HSE06 ΔSCF on r2SCAN+rVV10 geometries predicts that a C atom (bonded to H and 2 C; one of 3 alike) of intact adsorbed pyridine on amorphous Si3N4 with 4.3 NH2 and 4.3 NH per nm² (coverage 0.86 per nm²) (remark: its lab check passed, but had no case like this; one small patch, and a learned potential made the glass; the surface is metastable, as it has a lower form; less sure, as electrons probably drifted into a level that the hole pulls down) has a core-level C 1s binding energy (from the vacuum level of the adsorbate-free surface, calibrated to one measured line) of 289.89 eV. RPBE ΔSCF on r2SCAN+rVV10 geometries predicts that a C atom (in C2H6N; bonded to 3 H and N; one of 2 alike) of reacted Sn(NMe2)4 (split into C6H18N3Sn (on Co and Si) and C2H6N (on Si)) on adsorbate-free (111) surface of CoSi2 with Si/Co/Si as its top three atomic layers (surface coverage 0.91 nm⁻²) (remark: its lab check passed, but had no case like this; other products may be lower) has a core-level C 1s binding energy (from the Fermi level, calibrated to one measured line) of 285.31 eV. r2SCAN ΔSCF on r2SCAN+rVV10 geometries predicts that a C atom (in C6H17HfN2O; bonded to 2 H, N and C; one of 2 alike) of the adsorbed product of the step O-Hf(NEtMe)3* + H2O → O-Hf(NEtMe)2(OH)* + HNEtMe (earlier: Hf(NEtMe)4 binds at O-H and loses NEtMe as HNEtMe) on surface-hydroxylated m-HfO2(001) (7.6 OH_br/nm²) (surface coverage 0.95 nm⁻²) (remark: its lab check passed, but had no case like this; the product may have lower forms) has a core-level C 1s binding energy (from the vacuum level of the adsorbate-free surface, calibrated to one measured line) of 290.33 eV. HSE06 ΔSCF on r2SCAN+rVV10 geometries gives a C atom (in C7H12NOZr; bonded to 3 H and N; one of 2 alike) of the adsorbed product of the step O-Zr(C5H5)(NMe2)2* + H2O → O-Zr(C5H5)(NMe2)(OH)* + HNMe2 (earlier: ZrCp(NMe2)3 binds at O-H and loses NMe2 as HNMe2) on surface-hydroxylated m-ZrO2(-111) (4.5 OH_br/nm²) (surface coverage 0.75 nm⁻²) (remark: its lab check passed, but had no case like this; the product may have lower forms) a core-level C 1s binding energy (from the vacuum level of the adsorbate-free surface, calibrated to one measured line) of 290.06 eV. r2SCAN ΔSCF on r2SCAN+rVV10 geometries predicts that a C atom (in C12H33N4Ti; bonded to 3 H and N; one of 4 alike) of reacted Ti(NEtMe)4 (turned into C12H33N4Ti (with H from the slab, on O)) on α-cristobalite SiO2(101) surface with 4.9 single silanol groups per nm² (surface coverage 0.61 nm⁻²) (remark: its lab check passed, but had no case like this; other products may be lower) has a core-level C 1s binding energy (from the vacuum level of the adsorbate-free surface, calibrated to one measured line) of 290.74 eV. PBEsol ΔSCF on r2SCAN+rVV10 geometries gives a C atom (bonded to H, C and S; one of 2 alike) of intact adsorbed thiophene on bare (111)-oriented copper surface (surface coverage 1.14 nm⁻²) (remark: its lab check passed, but had no case like this) a core-level C 1s binding energy (from the Fermi level, calibrated to one measured line) of 284.81 eV. PBEsol ΔSCF on r2SCAN+rVV10 geometries gives a C atom (bonded to 3 N) of gaseous N,N'-diisopropyl-N'',N''-dimethylguanidine (Hguan) (isolated molecule) a core-level C 1s binding energy (from the vacuum level, calibrated to one measured line) of 292.22 eV and a core-level C 1s binding-energy shift (relative to C bonded to 4 H in gaseous CH4) of 1.38 eV. PBEsol ΔSCF on r2SCAN+rVV10 geometries gives a C atom (bonded to 3 H and N; one of 8 alike) of intact adsorbed Hf(NMe2)4 on Ru(0001), with a full layer of H in fcc hollows (coverage 0.99 per nm²) (remark: its lab check passed, but had no case like this; partly dissociated, with a bond stretched by over 18%; a bond of the surface opens) a core-level C 1s binding energy (from the Fermi level, calibrated to one measured line) of 285.27 eV. HSE06 ΔSCF on r2SCAN+rVV10 geometries gives a C atom (in CH3; bonded to 3 H, and to Ga of the surface) of reacted GaMe3 (split into C2H6Ga (on O) and CH3 (on Ga)) on non-crystalline InGaZnO4 carrying 6.9 OH per nm² of surface (surface coverage 0.86 nm⁻²) (remark: its lab check passed, but had no case like this; one small patch, and a learned potential made the glass; the surface is metastable, as it has a lower form; other products may be lower) a core-level C 1s binding energy (from the vacuum level of the adsorbate-free surface, calibrated to one measured line) of 288.40 eV. r2SCAN ΔSCF on r2SCAN+rVV10 geometries gives a C atom (in C5MoO5; bonded to O and Mo, and to 3 W of the surface; C-O 1.39 Å, C-Mo 2.22 Å, C-surface W 2.12 to 2.23 Å) of the adsorbed product of the step Mo(CO)6 → Mo(CO)5* + CO* on bare (110)-oriented tungsten surface (surface coverage 0.88 nm⁻²) (remark: its lab check passed, but had no case like this; the product may have lower forms) a core-level C 1s binding energy (from the Fermi level, calibrated to one measured line) of 284.17 eV. r2SCAN ΔSCF on r2SCAN+rVV10 geometries gives a C atom (bonded to 3 H and Al; one of 2 alike) of intact adsorbed AlMe2(OiPr) on Mo(110), with half a layer of O in threefold hollows (2×1) (coverage 0.89 per nm²) (remark: its lab check passed, but had no case like this; at best metastable, as a reacted form is lower; the hole is probably overscreened in this small cell) a core-level C 1s binding energy (from the Fermi level, calibrated to one measured line) of 283.35 eV. r2SCAN ΔSCF on r2SCAN+rVV10 geometries predicts that a C atom (bonded to H, N and 2 C) of gaseous isopropylamine (iPrNH2) (free molecule) has a core-level C 1s binding energy (from the vacuum level, calibrated to one measured line) of 291.48 eV, a core-level C 1s binding-energy shift (relative to C bonded to 4 H in gaseous CH4) of 0.64 eV, an initial-state part of the C 1s shift (relative to C bonded to 4 H in gaseous CH4) of 1.36 eV and a final-state (screening) part of the C 1s shift (relative to C bonded to 4 H in gaseous CH4) of -0.72 eV. HSE06 ΔSCF on r2SCAN+rVV10 geometries predicts that a C atom (bonded to H and 2 C; C-C 1.38 to 1.43 Å; one of 4 alike) of intact adsorbed MgCp2 on non-crystalline Al2O3 carrying 7.2 OH per nm² of surface (surface coverage 0.90 nm⁻²) (remark: its lab check passed, but had no case like this; one small patch, and a learned potential made the glass; the surface is metastable, as it has a lower form; partly dissociated, with a bond stretched by over 18%; a bond of the surface opens) has a core-level C 1s binding energy (from the vacuum level of the adsorbate-free surface, calibrated to one measured line) of 288.42 eV. LAK ΔSCF on r2SCAN geometries predicts that a C atom (bonded to 6 Ti at 2.07 to 2.12 Å; 2.0 Å into the electrode from the electrode's outer plane) in a stack of amorphous HfO2 sandwiched between Ti3AlC(001) electrodes (remark: atoms' shifts narrowly missed their lab check; one small model of the interface; the stack's own moments are left out) has a core-level C 1s binding energy (from the Fermi level, calibrated to one measured line) of 282.10 eV and a core-level C 1s binding-energy shift (relative to the mean line inside the electrode) of -0.01 eV. PBEsol ΔSCF on r2SCAN+rVV10 geometries predicts that a C atom (in CH3; bonded to 3 H, and to Ir of the surface; one of 2 alike) of reacted InMe3 (split into CH3In (on Ir) and 2 × CH3 (on Ir)) on bare (111)-oriented iridium surface (surface coverage 0.98 nm⁻²) (remark: its lab check passed, but had no case like this; other products may be lower) has a core-level C 1s binding energy (from the Fermi level, calibrated to one measured line) of 282.84 eV. RPBE ΔSCF on r2SCAN+rVV10 geometries gives a C atom (in C4H9S; bonded to 2 H, C and S) of reacted BuSH (split into C4H9S (on Ru) and H (on Ru)) on clean (110)-oriented RuAl surface (surface coverage 1.00 nm⁻²) (remark: its lab check passed, but had no case like this; other products may be lower) a core-level C 1s binding energy (from the Fermi level, calibrated to one measured line) of 284.48 eV. HSE06 ΔSCF on r2SCAN+rVV10 geometries predicts that a C atom (in C9H24HfN3; bonded to 2 H, N and C; one of 3 alike) of the adsorbed product of the step N-H* + Hf(NEtMe)4 → N-Hf(NEtMe)3* + HNEtMe on (NH2 + H)/Si(100)-(2×1) (one pair per dimer, all NH2 on one side of the row) (surface coverage 0.85 nm⁻²) (remark: its lab check passed, but had no case like this; the product may have lower forms) has a core-level C 1s binding energy (from the vacuum level of the adsorbate-free surface, calibrated to one measured line) of 289.54 eV. r2SCAN ΔSCF on r2SCAN+rVV10 geometries predicts that a C atom (bonded to 2 O and C) of gaseous pivalic acid (tBuCOOH) (free molecule) has a core-level C 1s binding energy (from the vacuum level, calibrated to one measured line) of 294.58 eV, a core-level C 1s binding-energy shift (relative to C bonded to 4 H in gaseous CH4) of 3.74 eV, an initial-state part of the C 1s shift (relative to C bonded to 4 H in gaseous CH4) of 4.13 eV and a final-state (screening) part of the C 1s shift (relative to C bonded to 4 H in gaseous CH4) of -0.39 eV. HSE06 ΔSCF on r2SCAN+rVV10 geometries predicts that a C atom (bonded to H and 2 C; one of 5 alike) of intact adsorbed aniline on clean (10-10)-oriented GaN surface (surface coverage 1.01 nm⁻²) (remark: its lab check passed, but had no case like this) has a core-level C 1s binding energy (from the vacuum level of the adsorbate-free surface, calibrated to one measured line) of 290.30 eV. r2SCAN ΔSCF on r2SCAN+rVV10 geometries predicts that a C atom (bonded to H and 2 C, and to Ti of the surface; one of 2 alike) of intact adsorbed thiophene on pristine (001) facet of C54-type TiSi2 (surface coverage 0.64 nm⁻²) (remark: its lab check passed, but had no case like this; the thin slab distorts; the surface is metastable, as it has a lower form) has a core-level C 1s binding energy (from the Fermi level, calibrated to one measured line) of 284.31 eV. RPBE ΔSCF on r2SCAN+rVV10 geometries predicts that a C atom (in C2H5; bonded to 3 H and C) of reacted ZnEt2 (split into C2H5Zn (on Rh) and C2H5 (on Rh)) on bare (111)-oriented rhodium surface (surface coverage 1.01 nm⁻²) (remark: its lab check passed, but had no case like this; other products may be lower) has a core-level C 1s binding energy (from the Fermi level, calibrated to one measured line) of 284.14 eV. PBEsol ΔSCF on r2SCAN+rVV10 geometries predicts that a C atom (bonded to H, O and C, and to Ti of the surface) of intact adsorbed butanal on clean (100)-oriented TiN surface (surface coverage 0.86 nm⁻²) (remark: its lab check passed, but had no case like this) has a core-level C 1s binding energy (from the Fermi level, calibrated to one measured line) of 284.59 eV. RPBE ΔSCF on r2SCAN+rVV10 geometries predicts that a C atom (bonded to 3 H and N; C-N 1.48 Å; one of 5 alike) of intact adsorbed Al(NMe2)3 on clean (110)-oriented NiAl surface (surface coverage 1.08 nm⁻²) (remark: its lab check passed, but had no case like this) has a core-level C 1s binding energy (from the Fermi level, calibrated to one measured line) of 285.39 eV. HSE06 ΔSCF on r2SCAN+rVV10 geometries gives a C atom (bonded to 3 H and C) of gaseous acetonitrile (MeCN) (free molecule) a core-level C 1s binding energy (from the vacuum level, calibrated to one measured line) of 292.80 eV and a core-level C 1s binding-energy shift (relative to C bonded to 4 H in gaseous CH4) of 1.96 eV.